First-principles data

Q: What does r2SCAN give for a film of Nb$_{6}$C$_{5}$ on Ge(111)?
A: The interface energy is 0.94 J/m².

Q: What does r2SCAN give for Hf2Cu on In2AsP(001)?
A: The interface energy is -0.11 J/m².

Task: estimate the r2SCAN result for a film of ZrB$_{2}$ on Ga$_{2}$AsP(001).
Answer: interface energy 1.37 J/m²

Q: What does r2SCAN give for a film of ErGa$_{2}$ on AlGaAs$_{2}$(001)?
A: The interface energy is 0.19 J/m².

Q: What does r2SCAN give for a film of TaPd$_{3}$ on GaSb(110)?
A: The interface energy is 0.05 J/m².

Q: What does r2SCAN give for a film of ScB$_{2}$ on ZnSe(001)?
A: The interface energy is 0.31 J/m².

Task: estimate the r2SCAN result for ErH2 on an AlAs(110) substrate.
Answer: interface energy 0.32 J/m²

Task: estimate the r2SCAN result for a film of PtSi on Si(111), with segregated Bi.
Answer: interface energy 0.98 J/m²

Task: estimate the r2SCAN result for a film of IrSn$_{2}$ on diamond(110).
Answer: interface energy 4.20 J/m²

Q: What does r2SCAN give for a film of Hf$_{5}$Si$_{3}$ on Si(001), with segregated H?
A: The interface energy is 0.91 J/m².

Task: estimate the r2SCAN result for a film of PdSi on Si(001), with segregated Pt.
Answer: interface energy 0.66 J/m²

Task: estimate the r2SCAN result for Lu5Si3 on AlGaAs2(001).
Answer: interface energy -0.36 J/m²

Task: estimate the r2SCAN result for a film of V$_{3}$Si on Si(110), with segregated Ge.
Answer: interface energy 0.78 J/m²

Q: What does r2SCAN give for a film of MgY on β-Ga$_{2}$O$_{3}$(100)?
A: The interface energy is -4.96 J/m².

Task: estimate the r2SCAN result for a film of MoSi$_{2}$ on InGaP$_{2}$(001).
Answer: interface energy 1.71 J/m²

Task: estimate the r2SCAN result for a film of BaGe on 6H-SiC(000$\bar{1}$).
Answer: interface energy 1.85 J/m²